Computed values

r²SCAN predicts that a Zn atom (bonded to 4 O; 3.39 Å from the defect) at interstitial H (charge -1; as H on metal; nearest metals Zn at 1.6 Å, In at 1.8 Å, In at 3.4 Å, In at 3.4 Å and Zn at 3.4 Å) in amorphous InGaZnO₄ generated with a cooling rate of 3 K/ps (remark: not checked against measurements; a learned potential made the glass; usually not the lowest form at this charge; includes a lasting rearrangement of the glass; without the cell's charged background, about 0.2 eV higher per unit of positive charge; with the core hole its sign may differ) has an initial-state chemical shift of the Zn 1s binding energy from its mean in the defect-free film of -0.30 eV and an initial-state Zn 1s core-level binding energy shift relative to the same atom in the defect-free structure of -0.10 eV.